First-principles data

crystal, system, functional, remark, result
loss of one H from AlH2(N(CH3)3)* to form AlH(N(CH3)3)* and H* on tungsten (110), -, RPBE//rev-vdW-DF2, this method puts whole depositions too far uphill, Δ_rE for separately adsorbed species -0.22 eV
the reaction SiH2N(C(CH3)(NCH(CH3)2))(CH(CH3)2)* → iPr-amd* + SiH2* on Si-terminated NiSi2(111), "iPr-amd: N,N'-diisopropylacetamidinate", rev-vdW-DF2, not checked against measurements, Δ_rE for separately adsorbed species 0.05 eV
amorphous HfO2 with 6.7 OH per nm², "reaction PhSH → SPh* + H* (by S-H scission; PhSH = benzenethiol), 1.19 nm² cell", optB88-vdW//r²SCAN+rVV10, not checked against measurements; one patch of a glass that a learned potential made, reaction energy from the separated reactants to the adsorbed products -1.01 eV
Si(100)-(2×1):F with one F on each dimer atom, "etch step (*Ge)(*Si)SiF2 → the surface without it + SiF2(g) (SiF2 leaving; once the site has reacted with 1 F2; Ge in place of one of the site's Si neighbours), in-plane supercell area: 1.18 nm2", rev-vdW-DF2//r²SCAN+rVV10, not checked against measurements, "reaction energy to the adsorbed products, before desorption 2.09 eV"
Mo(CH2CHCH2)4* + H* → Mo(CH2CHCH2)3* + CH3CHCH2* step on the (110) surface of Mo, -, rev-vdW-DF2, this method puts whole depositions too far uphill, Δ_rE for separately adsorbed species -3.68 eV
dissociation of adsorbed CH3C(O)CHCCHCH into adsorbed CH3C(O)CHCCHC and H on Ir(111), -, optB88-vdW//rev-vdW-DF2, not checked against measurements, Δ_rE for separately adsorbed species 0.10 eV
OH-terminated amorphous SiO2 (4.1 OH nm⁻²), "reaction O-H* + IMe → O* and (IMe·H)* (IMe = 1,3-dimethylimidazol-2-ylidene), 1.45 nm² periodic slab model", ωB97M-V//r²SCAN+rVV10, not checked against measurements; one patch of a glass that a learned potential made; the reference surface relaxed to a lower form; the slab has a lower form, reaction energy from the separated reactants to the adsorbed products -2.01 eV
Ru(0001) (clean surface), "reaction RuO4 → RuO3* + O* at a full inhibitor layer of methanethiol (bound by MeSH → CH3S* + ½ H2; 6.3 per nm²), 1.57 nm² periodic slab model", r²SCAN+rVV10, "not checked against measurements; other bonds change too; the inhibitors move aside, over an unknown barrier", reaction energy from the separated reactants to the adsorbed products -3.64 eV
the reaction TaCl* → Ta* + Cl* on Al-terminated Al3Ta(110), -, RPBE//rev-vdW-DF2, this method puts whole depositions too far uphill, Δ_rE for separately adsorbed species 0.90 eV
reaction RuH* + H* → Ru* + H2* on Ru/Si-terminated CsCl-type RuSi(110), -, rev-vdW-DF2, this method puts whole depositions too far uphill, Δ_rE for separately adsorbed species 0.35 eV
step with initial state cyclo[CH(O)CHCHCHCH]* and final state CHCHCHCHCHO* on Rh (111), -, RPBE//rev-vdW-DF2, not checked against measurements, Δ_rE for separately adsorbed species -0.30 eV
reaction Ir(acac)2* → Ir(CH3C(O)CHC(CH2)O)(acac)* + H* on Al/Ir-terminated IrAl(110), acac: acetylacetonate, RPBE//rev-vdW-DF2, this method puts whole depositions too far uphill, Δ_rE for separately adsorbed species -1.01 eV
"reaction SiHI(a) → SiI(a) + H(a) on PtSi(011), Si termination, b < a < c axis convention", -, RPBE//rev-vdW-DF2, not checked against measurements, Δ_rE for separately adsorbed species -0.52 eV
bare C54-TiSi2(001) slab, "reaction C3H9Si* + H2O → C3H10OSi + H* at a full inhibitor layer of (dimethylamino)trimethylsilane (bound by SiMe3(NMe2) → SiC3H9* + C2H6N*; 1.3 per nm²), 1.57 nm² periodic slab model", optB88-vdW//r²SCAN+rVV10, r2SCAN+rVV10 missed its lab check on layers' densities and losses; the slab has a lower form, ΔE_rxn (separated reactants → separated products) -0.29 eV
reaction Co(iPr-amd)* → Co* + iPr-amd* on Co/Si-terminated CoSi2(110), "iPr-amd: N,N'-diisopropylacetamidinate", optB88-vdW//rev-vdW-DF2, this method puts whole depositions too far uphill, Δ_rE for separately adsorbed species -0.41 eV
Si0.5Ge0.5(100)-(2×1) slab with every dimer atom bonded to a single H, "etch step (*Si)2(*SiH)GeH + F2(g) → (*Si)(*SiH)GeHF + *SiF (F2 breaking the Ge-Si back bond), site with one Ge atom initially bonded to one H (1.54 Å) and three Si (2.40, 2.41, 2.44 Å), 1.22 nm² surface cell", rev-vdW-DF2//r²SCAN+rVV10, not checked against measurements; one random arrangement of the alloy, "energy of reaction, separated reactants to product -5.87 eV"
amorphous Ta2O5 with 4.7 OH per nm², "reaction Ru(acac)3 → Ru(acac)2* + acac* (Ru(acac)3 = tris(acetylacetonato)ruthenium), 1.27 nm² cell", optB88-vdW//r²SCAN+rVV10, not checked against measurements; one patch of a glass that a learned potential made; other bonds change too; the slab has a lower form, "energy change from isolated reactants to adsorbed products, surface annealed -0.21 eV"
the reaction CH2CH* → C2H2* + H* on Ni-terminated δ-Ni2Si(100) (axes b < a < c), -, optB88-vdW//rev-vdW-DF2, not checked against measurements, Δ_rE for separately adsorbed species 0.48 eV
reaction AlCpI* → AlI* + (Cp)* on Al-terminated Al3Ti(110), -, RPBE//rev-vdW-DF2, this method puts whole depositions too far uphill, Δ_rE for separately adsorbed species 0.23 eV
reaction SiI* + H* → HI* + Si* on Ni/Si-terminated NiSi(010) (axes b < a < c), -, RPBE//rev-vdW-DF2, not checked against measurements, Δ_rE for separately adsorbed species 1.60 eV